optB86b-vdW gives Bi4As2Se3 in P-3m1 a vacuum level offset ΔE_vac between the two sides of an isolated layer of 0.00 eV.